[r2SCAN+U] beta-manganese pyrovanadate: pressure shift rate of the highest-frequency vibrational mode = -1.9 cm-1/GPa, mode Grüneisen parameter of the highest-frequency phonon = -0.20, bulk modulus B = 94 GPa
[r2SCAN+rVV10] PdBi2 (space group I4/mmm, No. 139): pressure shift rate of the highest-frequency vibrational mode = 3.2 cm-1/GPa, mode Grüneisen parameter of the highest-frequency phonon = 1.90, minimum Grüneisen coefficient of vibrational modes with wavenumbers of at least 50 cm-1 = 1.5, bulk modulus B = 60 GPa
[r2SCAN] Tb2Pd2Pb (space group P4/mbm, No. 127): pressure shift rate of the highest-frequency vibrational mode = 3.0 cm-1/GPa, mode Grüneisen parameter of the highest-frequency phonon = 1.70, minimum Grüneisen coefficient of vibrational modes with wavenumbers of at least 50 cm-1 = 1.5, bulk modulus B = 91 GPa
[r2SCAN] double perovskite Ba2MgTeO6: pressure shift rate of the highest-frequency vibrational mode = 6.5 cm-1/GPa, mode Grüneisen parameter of the highest-frequency phonon = 1.13, minimum Grüneisen coefficient of vibrational modes with wavenumbers of at least 50 cm-1 = 0.69, bulk modulus B = 126 GPa
[r2SCAN] BaLa2MnS5 (space group I4/mcm, No. 140): pressure shift rate of the highest-frequency vibrational mode = 7.5 cm-1/GPa, mode Grüneisen parameter of the highest-frequency phonon = 1.17, minimum Grüneisen coefficient of vibrational modes with wavenumbers of at least 50 cm-1 = 0.46, bulk modulus B = 59 GPa
[r2SCAN] Ca3SiO (space group Pnma, No. 62): pressure shift rate of the highest-frequency vibrational mode = 8.1 cm-1/GPa, mode Grüneisen parameter of the highest-frequency phonon = 1.19, minimum Grüneisen coefficient of vibrational modes with wavenumbers of at least 50 cm-1 = -0.6, bulk modulus B = 64 GPa
[r2SCAN] Sr3Ga4O9 (space group P-1, No. 2): pressure shift rate of the highest-frequency vibrational mode = 5.8 cm-1/GPa, mode Grüneisen parameter of the highest-frequency phonon = 0.62, minimum Grüneisen coefficient of vibrational modes with wavenumbers of at least 50 cm-1 = -0.9, bulk modulus B = 80 GPa
[r2SCAN] Ba2MgGe2O7 (space group P-42_1m, No. 113): pressure shift rate of the highest-frequency vibrational mode = 9.2 cm-1/GPa, mode Grüneisen parameter of the highest-frequency phonon = 0.89, minimum Grüneisen coefficient of vibrational modes with wavenumbers of at least 50 cm-1 = 0.23, bulk modulus B = 81 GPa
[r2SCAN] Cd4ZnS5 (space group R3m, No. 160): pressure shift rate of the highest-frequency vibrational mode = 6.5 cm-1/GPa, mode Grüneisen parameter of the highest-frequency phonon = 1.24, minimum Grüneisen coefficient of vibrational modes with wavenumbers of at least 50 cm-1 = -1.2, bulk modulus B = 63 GPa
[r2SCAN] Sc2Si3 (space group Fdd2, No. 43): pressure shift rate of the highest-frequency vibrational mode = 5.9 cm-1/GPa, mode Grüneisen parameter of the highest-frequency phonon = 1.65, minimum Grüneisen coefficient of vibrational modes with wavenumbers of at least 50 cm-1 = 1.0, bulk modulus B = 108 GPa
[r2SCAN] Ca5Ag3 (space group I4/mcm, No. 140): pressure shift rate of the highest-frequency vibrational mode = 7.6 cm-1/GPa, mode Grüneisen parameter of the highest-frequency phonon = 1.27, minimum Grüneisen coefficient of vibrational modes with wavenumbers of at least 50 cm-1 = 0.1, bulk modulus B = 32 GPa
[r2SCAN+rVV10] Ag2In2TeS3 (space group C2, No. 5): pressure shift rate of the highest-frequency vibrational mode = 7.3 cm-1/GPa, mode Grüneisen parameter of the highest-frequency phonon = 1.28, minimum Grüneisen coefficient of vibrational modes with wavenumbers of at least 50 cm-1 = -0.7, bulk modulus B = 55 GPa
[r2SCAN] Au2TiIn (space group Fm-3m): pressure shift rate of the highest-frequency vibrational mode = 3.3 cm-1/GPa, mode Grüneisen parameter of the highest-frequency phonon = 2.90, minimum Grüneisen coefficient of vibrational modes with wavenumbers of at least 50 cm-1 = 2.9, bulk modulus B = 131 GPa
[r2SCAN] Y2Sn5 (space group Pmmn, No. 59): pressure shift rate of the highest-frequency vibrational mode = 5.4 cm-1/GPa, mode Grüneisen parameter of the highest-frequency phonon = 1.86, minimum Grüneisen coefficient of vibrational modes with wavenumbers of at least 50 cm-1 = 1.2, bulk modulus B = 62 GPa
[r2SCAN+rVV10] AgCdInS3 (space group Cm, No. 8): pressure shift rate of the highest-frequency vibrational mode = 6.2 cm-1/GPa, mode Grüneisen parameter of the highest-frequency phonon = 1.13, minimum Grüneisen coefficient of vibrational modes with wavenumbers of at least 50 cm-1 = -1.9, bulk modulus B = 62 GPa
[r2SCAN] Ti4N3 (space group R-3m, No. 166): pressure shift rate of the highest-frequency vibrational mode = 3.5 cm-1/GPa, mode Grüneisen parameter of the highest-frequency phonon = 1.41, minimum Grüneisen coefficient of vibrational modes with wavenumbers of at least 50 cm-1 = 0.6, bulk modulus B = 241 GPa
[r2SCAN] calcite-type gallium borate: pressure shift rate of the highest-frequency vibrational mode = 4.3 cm-1/GPa, mode Grüneisen parameter of the highest-frequency phonon = 0.71, minimum Grüneisen coefficient of vibrational modes with wavenumbers of at least 50 cm-1 = -0.08, bulk modulus B = 209 GPa
[r2SCAN] W7Mo (space group Im-3m) (remark: In frozen waves, with the same functional and other k-points, the mode nearest to the one at 105 cm⁻¹ lies at 119, so that frequency is doubtful): pressure shift rate of the highest-frequency vibrational mode = 1.7 cm-1/GPa, mode Grüneisen parameter of the highest-frequency phonon = 2.16, minimum Grüneisen coefficient of vibrational modes with wavenumbers of at least 50 cm-1 = 0.9, bulk modulus B = 315 GPa
[r2SCAN] LuSF (space group R-3m): pressure shift rate of the highest-frequency vibrational mode = 3.4 cm-1/GPa, mode Grüneisen parameter of the highest-frequency phonon = 0.64, minimum Grüneisen coefficient of vibrational modes with wavenumbers of at least 50 cm-1 = 0.64, bulk modulus B = 90 GPa
[r2SCAN] ZnO (space group P63mc): pressure shift rate of the highest-frequency vibrational mode = 4.5 cm-1/GPa, mode Grüneisen parameter of the highest-frequency phonon = 1.22, minimum Grüneisen coefficient of vibrational modes with wavenumbers of at least 50 cm-1 = -1.8, bulk modulus B = 150 GPa; vs measured: ZnO (hexagonal, P63mc): bulk modulus = 143 GPa (293 K, polycrystal average from single-crystal data)
[r2SCAN] RhIn3 (space group P4_2/mnm, No. 136): pressure shift rate of the highest-frequency vibrational mode = 4.4 cm-1/GPa, mode Grüneisen parameter of the highest-frequency phonon = 1.65, minimum Grüneisen coefficient of vibrational modes with wavenumbers of at least 50 cm-1 = 0.2, bulk modulus B = 87 GPa
[r2SCAN] BaGdO3 (space group R-3c): pressure shift rate of the highest-frequency vibrational mode = 6.7 cm-1/GPa, mode Grüneisen parameter of the highest-frequency phonon = 1.20, minimum Grüneisen coefficient of vibrational modes with wavenumbers of at least 50 cm-1 = -0.15, bulk modulus B = 103 GPa
[r2SCAN] V2Cu3Sb4 (space group P63/mmc): pressure shift rate of the highest-frequency vibrational mode = 5.4 cm-1/GPa, mode Grüneisen parameter of the highest-frequency phonon = 1.71, minimum Grüneisen coefficient of vibrational modes with wavenumbers of at least 50 cm-1 = 1.2, bulk modulus B = 97 GPa
[r2SCAN] AgAsF6 (silver hexafluoroarsenate(V)) (space group R-3, No. 148): pressure shift rate of the highest-frequency vibrational mode = 7.0 cm-1/GPa, mode Grüneisen parameter of the highest-frequency phonon = 0.17, minimum Grüneisen coefficient of vibrational modes with wavenumbers of at least 50 cm-1 = 0.0, bulk modulus B = 17 GPa